Calculated properties

* non-crystalline In–Ga–Zn oxide with [In]:[Ga]:[Zn] = 1:3:2, O atom (neighbours Ga at 1.83 Å (which has 4 O), Zn at 1.94 Å (4 O), Ga at 2.07 Å (5 O), In at 2.43 Å (6 O)), defect-free, melt-quenched sample 4, broadened by 1 eV, energy scale aligned to the experimental peak of ZnO: LAK with a full core hole on r2SCAN geometries (remark: not checked against measurements; a learned potential made the glass) O K-edge absorption cross section at the 1st of 3 peaks 1.25 Mb, cross section at the 2nd of 3 maxima in the O K-edge NEXAFS 0.37 Mb, oxygen K-edge X-ray absorption cross section at peak 3 of 3 0.37 Mb
* a-InGaO (In:Ga = 3:1), O atom (neighbours In at 2.11 Å (which has 6 O), In at 2.17 Å (6 O), In at 2.17 Å (6 O)), defect-free, melt-quenched sample 4, broadened by 1 eV, energy scale aligned to the experimental peak of ZnO: r2SCAN with a full core hole (remark: not checked against measurements; a learned potential made the glass) O K-edge absorption cross section at the 1st of 2 peaks 1.13 Mb, cross section at the 2nd of 2 maxima in the O K-edge NEXAFS 0.90 Mb
* a-InGaO (In:Ga = 1:1), O atom (neighbours Ga at 1.91 Å (which has 5 O), In at 2.09 Å (4 O), In at 2.13 Å (5 O); 3.06 Å from the defect) at an O vacancy (charge 0; the missing O was bonded to 2 In and 1 Ga; nearest metals In at 1.8 Å, In at 2.3 Å, Ga at 3.0 Å, Ga at 3.1 Å and Ga at 3.3 Å), 1 eV broadening, energies calibrated against the measured ZnO peak: r2SCAN with a full core hole (remark: not checked against measurements; a learned potential made the glass) O K-edge absorption cross section at the 1st of 3 peaks 0.95 Mb, cross section at the 2nd of 3 maxima in the O K-edge NEXAFS 0.71 Mb, oxygen K-edge X-ray absorption cross section at peak 3 of 3 0.66 Mb
* non-crystalline In–Ga–Zn oxide with [In]:[Ga]:[Zn] = 2:1:1, O atom (neighbours Ga at 2.01 Å (which has 5 O), In at 2.07 Å (5 O), In at 2.08 Å (6 O), Zn at 2.18 Å (5 O)), defect-free melt-quenched model 2, after rearrangement to a lower-energy configuration, 1 eV broadening, energies calibrated against the measured peak of ZnO: LAK with a full core hole on r2SCAN geometries (remark: not checked against measurements; a learned potential made the glass) O K-edge absorption cross section at the 1st of 3 peaks 1.18 Mb, cross section at the 2nd of 3 maxima in the O K-edge NEXAFS 0.72 Mb, oxygen K-edge X-ray absorption cross section at peak 3 of 3 0.56 Mb
* low-density a-InGaZnO$_{4}$ model with ρ = 5.24 g·cm⁻³, mean spectrum of 8 random O atoms, defect-free, melt-quenched sample 4, broadened by 1 eV, energy scale aligned to the experimental peak of ZnO: LAK with a full core hole on r2SCAN geometries (remark: not checked against measurements; a learned potential made the glass) σ$_{peak}$ of the O K-edge absorption (single peak) 0.92 Mb
* non-crystalline In–Ga–Zn oxide with [In]:[Ga]:[Zn] = 2:1:2, O atom (neighbours Zn at 2.01 Å (which has 4 O), Zn at 2.03 Å (4 O), In at 2.14 Å (5 O), In at 2.31 Å (4 O); 2.43 Å from the defect) at an O vacancy (charge 0; the missing O was bonded to 3 In and 1 Ga; nearest metals Ga at 1.6 Å, In at 1.9 Å, In at 2.4 Å, In at 2.4 Å and Ga at 3.5 Å), 1 eV broadening, energies calibrated against the measured ZnO peak: r2SCAN with half a core hole (remark: not checked against measurements; a learned potential made the glass) O K-edge absorption cross section at the 1st of 4 peaks 0.90 Mb, cross section at the 2nd of 4 maxima in the O K-edge NEXAFS 1.01 Mb, oxygen K-edge X-ray absorption cross section at peak 3 of 4 0.96 Mb, oxygen K-edge X-ray absorption cross section at peak 4 of 4 0.70 Mb
* In$_{2}$O$_{3}$ in the amorphous state, O atom (neighbours In at 2.01 Å (which has 5 O), In at 2.06 Å (5 O), In at 2.12 Å (6 O); 2.94 Å from the defect) at an O vacancy (charge +2; the missing O was bonded to 4 In; nearest metals In at 2.5 Å, In at 2.6 Å, In at 2.6 Å, In at 2.8 Å and In at 3.3 Å), 1 eV broadening, energies calibrated against the measured ZnO peak: r2SCAN with half a core hole (remark: not checked against measurements; a learned potential made the glass) O K-edge absorption cross section at the 1st of 4 peaks 1.22 Mb, cross section at the 2nd of 4 maxima in the O K-edge NEXAFS 0.80 Mb, oxygen K-edge X-ray absorption cross section at peak 3 of 4 0.70 Mb, oxygen K-edge X-ray absorption cross section at peak 4 of 4 0.52 Mb
* non-crystalline In–Ga–Zn oxide with [In]:[Ga]:[Zn] = 1:1:4, O atom (of a hydroxyl; neighbours Zn at 1.99 Å (which has 4 O), Zn at 2.04 Å (5 O), Zn at 2.14 Å (5 O); H at 0.984 Å; 0.98 Å from the defect) at interstitial H (charge +1; as a hydroxyl; nearest metals Zn at 2.3 Å, Zn at 2.4 Å, Zn at 2.4 Å, Zn at 2.6 Å and Zn at 2.7 Å), 1 eV broadening, energies calibrated against the measured ZnO peak: LAK with a full core hole on r2SCAN geometries (remark: not checked against measurements; a learned potential made the glass; includes a lasting rearrangement of the glass) σ$_{peak}$ of the O K-edge absorption (single peak) 1.42 Mb
* amorphous In-Zn oxide (In:Zn = 1:1), mean spectrum of 8 random O atoms, defect-free, quenched sample 2, 1 eV broadening, energy scale calibrated to ZnO's measured peak: r2SCAN with a full core hole (remark: not checked against measurements; a learned potential made the glass) O K-edge absorption cross section at the 1st of 2 peaks 0.87 Mb, cross section at the 2nd of 2 maxima in the O K-edge NEXAFS 0.79 Mb
* non-crystalline In–Ga–Zn oxide with [In]:[Ga]:[Zn] = 1:1:2, O atom (neighbours Zn at 1.94 Å (which has 4 O), Ga at 1.98 Å (4 O), In at 2.24 Å (5 O), In at 2.32 Å (6 O); 2.32 Å from the defect) at an O vacancy (charge +2; the missing O was bonded to 2 Ga and 1 Zn; nearest metals Ga at 2.1 Å, Zn at 2.4 Å, Zn at 3.1 Å, Ga at 3.2 Å and Zn at 3.5 Å), 1 eV broadening, energies calibrated against the measured ZnO peak: LAK with a full core hole on r2SCAN geometries (remark: not checked against measurements; a learned potential made the glass) O K-edge absorption cross section at the 1st of 2 peaks 1.45 Mb, cross section at the 2nd of 2 maxima in the O K-edge NEXAFS 0.62 Mb
* non-crystalline In–Ga–Zn oxide with [In]:[Ga]:[Zn] = 1:3:6, O atom (of a hydroxyl; neighbours Ga at 1.89 Å (which has 4 O), Zn at 2.06 Å (4 O); H at 0.965 Å; 0.97 Å from the defect) at interstitial H (charge +1; as a hydroxyl; nearest metals Ga at 2.4 Å, Zn at 2.6 Å, Zn at 2.7 Å, Zn at 2.8 Å and Ga at 3.2 Å), 1 eV broadening, energies calibrated against the measured ZnO peak: r2SCAN with a full core hole (remark: not checked against measurements; a learned potential made the glass) O K-edge absorption cross section at the 1st of 4 peaks 1.09 Mb, cross section at the 2nd of 4 maxima in the O K-edge NEXAFS 1.04 Mb, oxygen K-edge X-ray absorption cross section at peak 3 of 4 0.64 Mb, oxygen K-edge X-ray absorption cross section at peak 4 of 4 0.46 Mb
* amorphous Ga2O3, O atom (neighbours Ga at 1.83 Å (which has 4 O), Ga at 1.88 Å (4 O), Ga at 2.01 Å (5 O)), defect-free, quenched sample 4, 1 eV broadening, energy scale calibrated to ZnO's measured peak: r2SCAN with half a core hole (remark: not checked against measurements; a learned potential made the glass) O K-edge absorption cross section at the 1st of 3 peaks 1.28 Mb, cross section at the 2nd of 3 maxima in the O K-edge NEXAFS 1.05 Mb, oxygen K-edge X-ray absorption cross section at peak 3 of 3 0.79 Mb